Compound & Space group & System & Functional & Remark & Result \\
\hline
BaScAs(101) surface & P4/nmm & slab thickness = 11.9 Å & BEEF-vdW & - & DOS near E$_F$ (about ±0.2 eV) 1.189 states/eV per atom \\
LuNbN$_2$ & P6$_3$/mmc & neutral Nb vacancy, 32-atom supercell & DFT-r2SCAN & - & mean radial displacement of the defect's first coordination shell (positive outward) 0.115 angstrom; maximum change in position of a host atom 0.135 angstrom \\
Fe$_7$Ir & P4/mmm & Cu at the Ir position, 1-in-4 replacement & DFT-r2SCAN & - & DOS near E$_F$ (about ±0.4 eV) 0.660 states/eV per atom; spin polarization around the Fermi energy -48.98 %; total spin magnetic moment of the cell 78.34 μB; maximum local spin moment 2.905 μB \\
Ba$_3$In$_5$ & P6$_3$/mmc & Ga at the In position (3-fold site), 1-in-20 replacement & r2SCAN+SOC & doubtful: it includes the strain energy of another functional's geometry & substitution energy 0.24 eV \\
CaPtP & P-6m2 & (11-20) surface, 4.0 Å film & v2-sregTM & - & workfunction 3.99 eV \\
BaPdAgSn$_2$ & Cmme & - & DFT-PBEsol & - & DOS near E$_F$ (about ±0.4 eV) 0.502 states/eV per atom \\
LaPtSiGe & Amm2 & - & DFT-PBEsol & - & B$_0$ 118 GPa \\
LuMn$_6$Sn$_6$ & P6/mmm & Sb at the Sn position (site 2 of 3), 1-in-18 replacement & DFT-r2SCAN & - & DOS near E$_F$ (about ±0.4 eV) 0.660 states/eV per atom; spin polarization around the Fermi energy -43.58 %; total spin magnetic moment of the cell 61.5 μB; maximum local spin moment 3.754 μB \\
WPd3 & - & (100) film, about 9 Å thick ({0001} on the underlying hexagonal axes), with Au for the outermost Pd & HSE12s & - & DOS near E$_F$ (about ±0.2 eV) 0.606 states/eV per atom \\
InGa4N5 & Imm2 & O substituting for N (next to 2 Ga and 2 In), 1 in 15 & DFT (LDA) & doubtful: it includes the strain energy of another functional's geometry & substitution energy -1.42 eV \\
Zr2BTe & P63/mmc & - & PET-MAD-S 1.6 (machine-learned potential) & - & B$_0$ 114 GPa \\
RuRh8 & - & (100) film, about 8 Å thick ({110} on the underlying cubic axes), with Co for the outermost Rh & DFT-HSE06 & - & spin polarization around the Fermi energy -18.94 %; maximum local spin moment 2.482 μB \\